DFT results

Within EAM (force field), Pt<sub>2</sub>CuAl (P2/m) (+2% [001] uniaxial strain, lateral dimensions fixed) (remark: doubtful: it relaxed to a cell whose proportions differ from the given one's by over 8%) is found to have an energy relative to the unstrained cell of 5.226 meV/atom and a uniaxial stress, positive in tension of 5.851 GPa.

Ge3SiC2 (Imm2) was studied in r2SCAN, where its lattice constant a equals 3.369 Å, its lattice constant b equals 3.611 Å, its lattice constant c equals 15.33 Å, its density equals 4.808 g/cm³, its mean distance to the nearest neighbour equals 2.105 Å and its shortest distance from Si to its first shell of neighbours equals 2.313 Å.

Cu<sub>9</sub>In<sub>2</sub>Ge (P4/mmm) was studied in r2SCAN, where its volume equals 13.3 Å³/atom.

TiV<sub>5</sub>Mo<sub>2</sub> (I4/mmm) was studied in HSE06, where its theoretical band gap equals 0.00 eV.

Within PBEsol, AgCuS<sub>2</sub> (P2<sub>1</sub>/c) is found to have a reflectance at 589 nm of 51.16 %, a refractive index at 589 nm of 2.055, an extinction coefficient at 589 nm of 2.738, a refractive index at 193 nm of 1.747 and an extinction coefficient at 193 nm of 1.857.

Within mBEEF, CsBaP (P4/nmm) is found to have a theoretical smallest direct gap of 1.672 eV.

Within LDA, SrZrSb (I4/mmm) (+1.2% biaxial strain in the (001) plane) is found to have a volume of 28.0 Å³/atom.

rambergite (manganese sulfide) (pressure: 4.5 GPa) was studied in PBEsol (remark: not the ground state), where its lattice constant a equals 3.796 Å, its lattice constant c equals 6.181 Å, its density equals 3.745 g/cm³, its mean distance to the nearest neighbour equals 2.321 Å, its shortest distance from Mn to its first shell of neighbours equals 2.321 Å and its longest distance from Mn to its first shell of neighbours equals 2.328 Å. When MnS (B4, P63mc) at ambient pressure is measured, a = 3.988, c = 6.433 Å. When MnS (wurtzite, P63mc) at ambient pressure is measured, the density is 3.248 g/cm³.

Within DD-r²SCANH, Na<sub>3</sub>Ba<sub>3</sub>As<sub>2</sub>Bi (P-62m) is found to have a theoretical smallest direct gap of 1.582 eV.

Within TM, Ga2AlB2N5 (R3m) is found to have a hole mass (harmonic mean over directions) of 0.705 m_e.

Within HSE06, potassium cyanide (R3m) (pressure: 20 GPa) is found to have a theoretical band gap of 5.61 eV.

Within HSE06+D3, BNH<sub>5</sub>Br (Cmc2<sub>1</sub>) is found to have a theoretical band gap of 6.45 eV.